crystal; space group; case; method; remark; result; lab value
TaNbCN; P3m1; -; PET-OMat-S (machine-learned potential); -; bulk modulus B 215 GPa; -
HfGeO4; P-421m; +2.4% biaxial strain in the (001) plane; GGA-PBEsol; without LO-TO splitting; highest phonon wavenumber at q = 0 (without LO–TO splitting) 768 cm-1; -
ordered GaP₀.₇₅As₀.₂₅; #115; -0.8% equibiaxial strain in (001); GFN1-xTB (tight binding); -; volume per atom 23 Å3/atom; -
Ga2SbAs; P3m1; P3m1 order with 50% unlike pairs; PET-OMat-S+D3(BJ) (machine-learned potential); -; configurational energy relative to the ordered P3m1 structure containing 25% unlike pairs 1.317 meV per atom; -
Al₃Ni; #221; -; EAM (force field); -; "Hill shear modulus 41.26 GPa; VRH Young's modulus 108.6 GPa; C11 138.2 GPa; C12 78.55 GPa; C44 51.29 GPa; Poisson's ratio (Hill) 0.316"; Al3Ni (Pnma): Young's modulus = 143 GPa
TiVO4; P21/c; -0.5% biaxial strain in the (001) plane; DFT-LDA; -; "electronic DOS in a window of about ±0.4 eV centered on the Fermi energy 0.435 states/eV per atom; near-EF spin polarization 86.65 %; largest atomic spin magnetic moment 1.035 μB"; -
AlB₅P₆; #8; -; SevenNet-l3i5 (machine-learned potential); -; Debye temperature from elastic wave velocities 769.6 K; -
KScZr2O6; Pmm2; -; vdW-DF2; -; volume per atom 15 Å3/atom; -
rhombohedral AgBiSe2; R-3m; -; HSE03; -; calculated lowest direct band-gap energy E_dir 1.130 eV; -
LiAg2Al; P4/mmm; +1.5% biaxial strain in the (001) plane; BLYP; -; "electronic DOS in a window of about ±0.2 eV centered on the Fermi energy 0.291 states/eV per atom; average Fermi velocity 11.07 10⁵ m/s; mean in-plane stress σ∥ (positive = tensile) 1.273 GPa"; -
GeTiO₄; #65; -; HSE03; -; calculated lowest direct band-gap energy E_dir 2.530 eV; -
WTaNbMo₃; #35; -; DFT-LDA; -; "calculated density 13.06 g cm⁻³; ⟨dNN⟩ 2.714 Å; cell parameter a 3.160 Å; b-axis length 4.499 Å; c-axis length 13.34 Å; average distance from the W site to its 14 nearest neighbors 2.897 Å"; -